formula & space group & functional & remark & energy of mixing from Ir and Ag in the Fm-3m structure [meV/atom] \\
\hline
tetragonal Ag-Ir compound AgIr & P4/mmm & r2SCAN meta-GGA & doubtful: it includes the strain energy of another functional's geometry & 555.3 \\